Calculated properties

PBEsol on HSE06 geometries predicts that a C vacancy (charge +1; spin moment 1 μB; 2.2 Å into the 4H-SiC from the interface; nearest its centre are O at 0.3 Å, Si at 1.9 Å and Si at 1.9 Å) in a stack of heterostructure of SiO2 on 4H-SiC with (11-20) substrate orientation (remark: atoms' shifts narrowly missed their lab check; one small model of the interface; atoms move off their sites) has a defect-induced C 1s BE shift in the initial-state approximation (one atom, 3.2 Å from the defect center) of 0.45 eV.